First-principles data

AuCuSn2 (space group P-3m1), biaxially strained by +1.5% in the (0001) plane by PBEsol -> density of electronic states g(E) within roughly 0.4 eV on either side of the Fermi level 0.337 states/eV per atom, strain-induced change in total energy 4.215 meV/atom, average in-plane normal stress (+ tensile, − compressive) 2.400 GPa
AuCu9Ga2 (space group P3m1), +1.6% biaxial strain in the (0001) plane, other dimensions held by AM05 (remark: doubtful) -> density of electronic states g(E) within roughly 0.4 eV on either side of the Fermi level 0.321 states/eV per atom
SnGe2O3 (space group P4/mmm) by PBEsol -> density of electronic states g(E) within roughly 0.4 eV on either side of the Fermi level 0.268 states/eV per atom
Ba3SrSi8 (space group Cmmm) by PBEsol+SOC -> density of electronic states g(E) within roughly 0.4 eV on either side of the Fermi level 0.515 states/eV per atom
V3Hf2Ta3C8 (space group Pm) by PBE -> density of electronic states g(E) within roughly 0.4 eV on either side of the Fermi level 0.454 states/eV per atom
ordered Sn0.125Si0.875 (space group P21/m) by LDA -> density of electronic states g(E) within roughly 0.4 eV on either side of the Fermi level 0.124 states/eV per atom
CrReO6 (space group P4/mbm), keeping the CrMoO6 lattice by r²SCAN+rVV10 -> density of electronic states g(E) within roughly 0.4 eV on either side of the Fermi level 0.286 states/eV per atom
MoPtS4 (space group P-3m1), under uniaxial strain of +1% in the [0001] direction by PBE+D3(BJ) -> density of electronic states g(E) within roughly 0.4 eV on either side of the Fermi level 0.348 states/eV per atom, strain-induced change in total energy 0.199 meV/atom, uniaxial stress σ (positive in tension) 0.467 GPa
Nb2WMoS8 (space group Pmm2), biaxially strained by +2% in the (010) plane by rev-vdW-DF2 -> density of electronic states g(E) within roughly 0.4 eV on either side of the Fermi level 0.403 states/eV per atom, strain-induced change in total energy 11.38 meV/atom, average in-plane normal stress (+ tensile, − compressive) 4.892 GPa
Rh6B2Sn5 (space group P-62m) by PBEsol -> density of electronic states g(E) within roughly 0.4 eV on either side of the Fermi level 0.307 states/eV per atom
Ta4GaTe4Se4 (space group F-43m) by LDA (remark: doubtful) -> density of electronic states g(E) within roughly 0.4 eV on either side of the Fermi level 0.419 states/eV per atom
ordered W0.375Mo0.625N (space group Pmm2), Pmm2 atomic arrangement with 56% mixed pairs by LDA -> density of electronic states g(E) within roughly 0.4 eV on either side of the Fermi level 0.368 states/eV per atom, Hill shear modulus 238.8 GPa, Young's modulus (Voigt–Reuss–Hill average) 600.6 GPa, relative energy vs. Pm ordering -0.180 meV/atom, isotropic Poisson ratio (VRH) 0.257, polycrystalline longitudinal elastic wave velocity v_l 7.732 km/s
Si7Ge3Sn4 (space group R3m) by r²SCAN+SOC (remark: doubtful) -> density of electronic states g(E) within roughly 0.4 eV on either side of the Fermi level 0.093 states/eV per atom
TiV2MoN4 (space group P-3m1), P-3m1 atomic arrangement with 9% mixed pairs by TPSS -> density of electronic states g(E) within roughly 0.4 eV on either side of the Fermi level 0.416 states/eV per atom
PtPd2Ni5Si8 (space group Pm), biaxially strained by -4.5% in the (100) plane by r²SCAN+rVV10 -> density of electronic states g(E) within roughly 0.4 eV on either side of the Fermi level 0.264 states/eV per atom
TaNbP2 (space group Cm) by PBE -> density of electronic states g(E) within roughly 0.4 eV on either side of the Fermi level 0.517 states/eV per atom
Ru7Si4 (space group P-6m2) by WC -> density of electronic states g(E) within roughly 0.4 eV on either side of the Fermi level 0.984 states/eV per atom
HfZrTi2Se8 (space group Pmm2), biaxially strained by +2% in the (001) plane by PBE (remark: doubtful: the average over energy may be far from the value at the Fermi level itself, and can even change the other way) -> density of electronic states g(E) within roughly 0.4 eV on either side of the Fermi level 0.325 states/eV per atom
ZrMoN2 (space group C2/m) by PBEsol (remark: doubtful: the average over energy may be far from the value at the Fermi level itself, and can even change the other way) -> density of electronic states g(E) within roughly 0.4 eV on either side of the Fermi level 0.397 states/eV per atom
Nb3WNi4Si4 (space group Pm), biaxially strained by -2.4% in the (001) plane by r2SCAN -> density of electronic states g(E) within roughly 0.4 eV on either side of the Fermi level 0.539 states/eV per atom
W2MoVS8 (space group Pmm2), biaxially strained by -0.75% in the (010) plane by PBE+D3(BJ) -> density of electronic states g(E) within roughly 0.4 eV on either side of the Fermi level 0.239 states/eV per atom, strain-induced change in total energy 1.770 meV/atom, average in-plane normal stress (+ tensile, − compressive) -2.150 GPa
MoNb5CN5 (space group P3m1), external pressure of 8 GPa by PW91 -> density of electronic states g(E) within roughly 0.4 eV on either side of the Fermi level 0.489 states/eV per atom
Co3Bi2Te2 (space group C2/m) by WC -> density of electronic states g(E) within roughly 0.4 eV on either side of the Fermi level 0.924 states/eV per atom, spin polarization near the Fermi level -18.43 %, maximum local spin moment 0.553 μB
TaRe3S4Te4 (space group R3m) by LDA -> density of electronic states g(E) within roughly 0.4 eV on either side of the Fermi level 0.398 states/eV per atom
CrO2 (space group Pnma), ferromagnetically ordered by r2SCAN -> density of electronic states g(E) within roughly 0.4 eV on either side of the Fermi level 0.314 states/eV per atom, spin polarization near the Fermi level 100 %, maximum local spin moment 2.222 μB
NaLiNi4O6 (space group P-3m1) by PBE -> density of electronic states g(E) within roughly 0.4 eV on either side of the Fermi level 0.419 states/eV per atom, spin polarization near the Fermi level 70.42 %, maximum local spin moment 1.165 μB
MnFeGe2 (space group P6/mmm), biaxially strained by +0.5% in the (0001) plane by PBE -> density of electronic states g(E) within roughly 0.4 eV on either side of the Fermi level 0.832 states/eV per atom, spin polarization near the Fermi level -17.50 %, maximum local spin moment 1.691 μB
Fe2GeC4 (space group Fd-3m), keeping the Fe2GeO4 lattice by PBEsol -> density of electronic states g(E) within roughly 0.4 eV on either side of the Fermi level 0.629 states/eV per atom, spin polarization near the Fermi level -8.49 %, maximum local spin moment 1.562 μB
Be12Co (space group I4/mmm), biaxially strained by -1% in the (001) plane by WC -> density of electronic states g(E) within roughly 0.4 eV on either side of the Fermi level 0.165 states/eV per atom, strain-induced change in total energy 2.026 meV/atom, average in-plane normal stress (+ tensile, − compressive) -4.124 GPa
LiVO2 (space group I41/amd) by PBEsol -> density of electronic states g(E) within roughly 0.4 eV on either side of the Fermi level 0.538 states/eV per atom, maximum local spin moment 1.216 μB
Al6N5As (space group Pm) by rSCAN -> density of electronic states g(E) within roughly 0.4 eV on either side of the Fermi level 0.063 states/eV per atom
Ti2NbW3Al10 (space group P4mm) by rSCAN -> density of electronic states g(E) within roughly 0.4 eV on either side of the Fermi level 0.451 states/eV per atom